Task: estimate the r2SCAN with HSE06's shift result for a-Zr0.53Ti0.47O2 (remark: a learned potential made the glass).
Answer: computed Tauc band gap 4.24 eV and refractive index at 633 nm 2.283

Task: estimate the r2SCAN with HSE06's shift result for a-Zn0.5Si0.3W0.2O1.7 (remark: a learned potential made the glass).
Answer: computed Tauc band gap 4.43 eV and refractive index at 633 nm 1.779

Q: What does r2SCAN with HSE06's shift give for amorphous La52Ti40Ge8 oxide (remark: a learned potential made the glass)?
A: The computed Tauc band gap is 4.65 eV and the refractive index at 633 nm is 2.106.

Task: estimate the r2SCAN with HSE06's shift result for amorphous silicon magnesium oxynitride (Mg/(Si+Mg) = 0.2, N/(N+O) = 0.45) (remark: a learned potential made the glass).
Answer: computed Tauc band gap 5.29 eV and refractive index at 633 nm 1.772